DFT results

Formula & System & Theory & Remark & Result \\
\hline
a-SiO$_2$ with a surface OH coverage of 4.1 per nm² & reaction O-H* + HfCp(NMe2)3 → O-Hf(C5H5)(NMe2)2* + HNMe2 (HfCp(NMe2)3 = (cyclopentadienyl)tris(dimethylamido)hafnium) at a full inhibitor layer of 1,3-dimethylimidazol-2-ylidene (bound by IMe + H* → C5H9N2*; 0.7 per nm²), supercell area 1.45 nm², p$_{gas}$ = 10 Pa & transition-state theory on r2SCAN+rVV10 & not checked against measurements; an unconfirmed saddle; one patch of a glass that a learned potential made; the separated products may be too high; the slab has a lower form; with estimated vibrations & lg(r$_{net}$ / s⁻¹) per site, competing pathways excluded, T = 150 °C 4.1; lg(r$_{net}$ / s⁻¹) per site, competing pathways excluded, T = 250 °C 4.1; lg(r$_{net}$ / s⁻¹) per site, competing pathways excluded, T = 350 °C 4.0 \\
a-Al$_2$O$_3$ with a surface OH coverage of 7.2 per nm² & reaction SnCl4 → SnCl3* + Cl*, supercell area 1.11 nm², p$_{gas}$ = 10 Pa & transition-state theory on optB88-vdW//r2SCAN+rVV10 & r2SCAN+rVV10 missed its lab check on sticking probabilities; one patch of a glass that a learned potential made; other bonds change too; the product can fall back, so it assumes a further step that takes 1 s; the slab has a lower form; with estimated vibrations & lg(r$_{net}$ / s⁻¹) per site, competing pathways excluded, T = 150 °C -5.7; lg(r$_{net}$ / s⁻¹) per site, competing pathways excluded, T = 250 °C -5.4; lg(r$_{net}$ / s⁻¹) per site, competing pathways excluded, T = 350 °C -6.8; lg(r$_{net}$ / s⁻¹) per site, competing pathways excluded, T = 450 °C -8.0 \\